When AlBN2 (space group Pm) is calculated with r²SCAN+rVV10, the shortest Al–X distance (X in the first shell) is 1.768 Å and the distance from aluminum to the furthest atom in its first coordination sphere is 1.972 Å.

When Sb3AlNAs3 (space group Cm) is calculated with DFT (PBEsol), the shortest Al–X distance (X in the first shell) is 1.856 Å and the distance from aluminum to the furthest atom in its first coordination sphere is 1.856 Å.